Q: What does r2SCAN on r2SCAN+rVV10 geometries give for a surface Zr atom (bonded to 6 O, and to N of the adsorbate; 1.2 Å below the adsorbate-free surface's top heavy atom) beside intact adsorbed SiMe3(NHSiMe3) on ZrO₂(-111) (monoclinic, hydroxylated, bridging OH at 4.5 nm⁻²) (at a coverage of 0.75/nm²) (remark: a bond of the surface opens)?
A: The initial-state Bader charge of Zr (no core hole) is 2.66 e and the Bader atomic charge q(Zr) in the core-hole final state, hole charge counted is 2.69 e.